compound & case & theory & remark & fundamental frequency in the Morse oscillator model [1/cm] \\
\hline
low-cristobalite SiO2(101) (single-silanol coverage: 4.9 nm⁻²) & band of the O-H stretch of weakly hydrogen-bonded OH bonded to Si (one mode per cell) at the reacting site after the step O-H* + SiH2I2 → O-SiH2I* + HI, 1.6 nm² per periodic cell & r2SCAN+rVV10 & such values missed their lab check in r2SCAN+rVV10; the product may have lower forms; rough for a hydrogen-bonded group & 3490 \\